Relaxed structures from a DFT study of the aqueous cleavage of the Si-Si bond of Si(OH)3-SiH2BH3⁻ (a cluster model of boron-doped silicon) by water; 3 further explicit waters

They can include metastable forms and fragments. Learned potentials proposed many of the starting structures.

The reactants' complex (1 B, 16 H, 7 O and 2 Si atoms, charge -1, singlet), relaxed in B3LYP-D4 in a continuum of water:
26
pbc="F F F"
B 1.173 -2.631 0.022
Si 2.291 -1.085 -0.66
Si 1.424 1.089 -0.445
O 1.143 1.512 1.129
O 2.428 2.329 -0.915
O 0.028 1.282 -1.338
O -1.563 -0.896 -1.365
O -2.029 2.677 -0.101
O -0.447 -0.389 2.257
O -2.753 0.232 0.864
H 0.146 -2.768 -0.652
H 0.882 -2.46 1.211
H 1.847 -3.662 -0.081
H 3.632 -0.957 0.013
H 2.658 -1.171 -2.117
H 0.572 0.869 1.624
H 2.737 2.316 -1.833
H -2.086 -0.633 -0.573
H -0.543 0.471 -1.431
H -0.966 -1.603 -1.049
H -1.663 3.258 0.583
H -1.242 2.298 -0.56
H -0.078 -1.188 1.832
H -1.315 -0.237 1.815
H -3.666 0.173 1.183
H -2.61 1.174 0.588

The products' complex (1 B, 16 H, 7 O and 2 Si atoms, charge -1, singlet), relaxed in B3LYP-D4 in a continuum of water:
26
pbc="F F F"
B 0.123 -1.972 -2.287
Si 0.578 -0.587 -3.674
Si -0.544 1.401 -0.076
O -1.134 2.214 1.207
O 1.085 1.417 -0.185
O -1.155 2.183 -1.375
O 2.192 0.49 2.104
O -1.565 -1.213 2.562
O -0.188 0.944 3.439
O -1.087 -0.152 0.043
H 0.583 -3.063 -2.636
H -1.105 -2.043 -2.176
H 0.638 -1.655 -1.209
H 2.039 -0.285 -3.856
H 0.118 -0.901 -5.071
H -0.854 1.884 2.095
H -0.007 0.786 -3.455
H -0.878 1.863 -2.251
H 1.418 0.613 2.704
H 1.575 1.038 0.593
H 2.361 -0.464 2.103
H -1.103 -2.062 2.635
H -0.702 0.105 3.306
H -0.313 1.203 4.365
H -0.65 -0.819 -0.536
H -1.425 -0.925 1.63

An intermediate (1 B, 16 H, 7 O and 2 Si atoms, charge -1, singlet), relaxed in B3LYP-D4 in a continuum of water:
26
pbc="F F F"
B 0.616 -2.536 0.354
Si 2.138 -1.241 -0.001
Si 1.347 0.978 -0.254
O 2.619 1.755 0.768
O 0.043 0.363 -1.349
O 0.126 1.492 0.877
O -2.3 1.438 -1.754
O -2.309 1.02 0.784
O -2.439 -1.555 1.07
O 1.672 2.128 -1.467
H 0.977 -3.718 0.376
H -0.231 -2.384 -0.54
H 0.116 -2.238 1.448
H 2.909 -1.547 -1.263
H 3.233 -1.259 1.041
H 3.024 1.127 1.381
H -0.223 -0.535 -1.094
H 0.496 1.933 1.656
H -1.349 1.092 -1.705
H -2.475 1.225 -0.204
H -1.271 1.224 0.884
H -2.404 0.01 0.891
H -1.522 -1.888 0.927
H -2.965 -1.964 0.365
H 2.402 2.706 -1.204
H -2.231 2.376 -1.986
